Computed values

Al3 Ca2 Ir2 (space group #12)
functional: r2SCAN
ε1 at 633 nm: -4.1
absorptive part ε2 of the complex permittivity for 633 nm light: 10

La1 Pt2 Ti2 (space group #139)
functional: r2SCAN
ε1 at 633 nm: -4.1
absorptive part ε2 of the complex permittivity for 633 nm light: 22

Ca1 Ga2 Pd2 Y1 (space group #164)
functional: r2SCAN
ε1 at 633 nm: -7.0
absorptive part ε2 of the complex permittivity for 633 nm light: 6.8

Mg3RhPt2In3 (space group P-62m)
functional: r2SCAN
ε1 at 633 nm: -13
absorptive part ε2 of the complex permittivity for 633 nm light: 15

As2 Pb2 Po5 (space group #164)
functional: r2SCAN+rVV10
ε1 at 633 nm: -43
absorptive part ε2 of the complex permittivity for 633 nm light: 27

Hf2 N4 Nb1 Sc1 (space group #10)
functional: r2SCAN
ε1 at 633 nm: -15
absorptive part ε2 of the complex permittivity for 633 nm light: 7.5

Au2 Pd3 Zn4 (space group #12)
functional: r2SCAN
ε1 at 633 nm: -12
absorptive part ε2 of the complex permittivity for 633 nm light: 8.2

Ag4 Al1 Ba2 Ga3 (space group #115)
functional: r2SCAN
ε1 at 633 nm: -13
absorptive part ε2 of the complex permittivity for 633 nm light: 15